Crystal  Space group  Case  Theory  Result
Ba2Si  Pnma  (011) surface  r2SCAN meta-GGA  surface energy σ 0.50 J/m²
Al1 Ge2 La2  Immm, No. 71  -  r²SCAN+rVV10  D_calc 6.15 g/cm³; signed distance to the hull of all other phases (positive above) 71 meV per atom; crystal binding energy relative to isolated atoms 4.87 eV per atom; density of states at the Fermi level 0.40 per eV per atom
Ag1 Pt4  R-3m, No. 166  (0001)-oriented surface, sites: 2  RPA, on RPBE's structures  adsorption energy ΔE_ads of H at the random-phase approximation (RPA) level -0.40 eV; RPA adsorption energy of CO -1.25 eV; RPA adsorption energy of H relative to that of CO 0.86 eV
Cd1 Mg1 P4 Si2  I-4, No. 82  substitutional Sb on the Si site  the study of a defect (r²SCAN, against HSE06's band edges)  defect formation energy for a midgap Fermi level, minimized over the allowed atomic chemical potentials 1.06 eV; mid-gap defect formation energy minimised over sites and allowed chemical potentials 1.06 eV
K4ReO4  C2/m  -  r2SCAN meta-GGA  magnetization M 0.00 Bohr magnetons per atom
Cs1 Sb1 Te2  R-3m, No. 166  -  HSE06 hybrid DFT  calculated band-gap energy 1.17 eV
Hf4N5  I4/m  (001) surface  r2SCAN meta-GGA  surface energy σ 1.40 J/m²
Br2 H1 La1  P63/mmc, No. 194  -  rev-vdW-DF2  D_calc 4.93 g/cm³; signed distance to the hull of all other phases (positive above) -42 meV per atom